At the HSE06 hybrid DFT level, monoclinic Sn3SiSe5O3 [C2] (remark: doubtful: it includes the strain energy of another functional's geometry) shows an alloy formation enthalpy from the C222 parent compounds Sn3SiO8 and Sn3SiSe8 of 306.8 meV atom⁻¹.

According to GGA-PBEsol, monoclinic Sn3SiSeO7 [C2] (remark: doubtful: the cell and its end members may not have kept one structure) has an alloy formation enthalpy from the C222 parent compounds Sn3SiO8 and Sn3SiSe8 of 153.3 meV atom⁻¹.